C3 Hf2 In3 Nb4 (#15) | DFT-r2SCAN | volume per atom 16.3 Å³/atom
Sr2TiSnO6 (C2/m) | DFT-r2SCAN | r2SCAN band gap before spin-orbit correction 3.56 eV
Br5 Cu1 Pr4 (#12) | r2SCAN+rVV10 | distance between the nearest praseodymium and copper atoms 2.82 angstrom | distance between the nearest praseodymium and bromine atoms 3.02 angstrom
Y4PdSe2S (P2/m) | DFT-r2SCAN | ratio of absorption cross-section to particle volume for a small sphere suspended in water at wavelengths of 400 to 700 nm 24 μm²/μm³ | ratio of absorption cross-section to particle volume for a small sphere suspended in water at wavelengths of 700 to 1350 nm 13 μm²/μm³